Computed values

Task: estimate the G0W0@ωB97X-D3(BJ)//ωB97X-D3(BJ) result for gaseous tBuSH (name: tert-butanethiol).
Answer: binding energy of occupied level 7 (counted from the highest, with levels of like energy grouped) 15.5 eV, binding energy of occupied level 8 (counted from the highest, with levels of like energy grouped) 16.0 eV and binding energy of occupied level 9 (counted from the highest, with levels of like energy grouped) 18.2 eV

Task: estimate the G0W0@ωB97X-D3(BJ)//ωB97X-D3(BJ) result for gaseous SeH(NHtBu) (name: (tert-butylamido)hydridoselenium).
Answer: binding energy of occupied level 7 (counted from the highest, with levels of like energy grouped) 13.6 eV, binding energy of occupied level 8 (counted from the highest, with levels of like energy grouped) 14.1 eV, binding energy of occupied level 9 (counted from the highest, with levels of like energy grouped) 14.9 eV, binding energy of occupied level 10 (counted from the highest, with levels of like energy grouped) 15.4 eV, binding energy of occupied level 11 (counted from the highest, with levels of like energy grouped) 15.7 eV and binding energy of occupied level 12 (counted from the highest, with levels of like energy grouped) 16.3 eV